DFT results

We ran PBE+D3 on S (P3121) (biaxially strained by +2.25% in the (0001) plane) and found that its total energy per atom referenced to zero strain is 1.626 meV atom⁻¹ and its average in-plane stress (σxx + σyy)/2 (tensile > 0) is 0.330 GPa.
We ran DFT (PBE) on InAlSb2 (P-4m2) (+2.4% uniaxial strain along [001]) and found that its total energy per atom referenced to zero strain is 2.773 meV atom⁻¹ and its tension-positive uniaxial stress is 1.117 GPa.
When Te-I (biaxially strained by +3.6% in the (0001) plane) is calculated with r2SCAN+D3(BJ), the total energy per atom referenced to zero strain is 5.011 meV atom⁻¹ and the average in-plane stress (σxx + σyy)/2 (tensile > 0) is 0.692 GPa.
We ran PET-MAD-S 1.6+D3(BJ) (machine-learned potential) on TiSn3S6Se2 (Cm) (biaxially strained by -1.2% in the (001) plane) and found that its total energy per atom referenced to zero strain is 2.283 meV atom⁻¹ and its average in-plane stress (σxx + σyy)/2 (tensile > 0) is -1.337 GPa.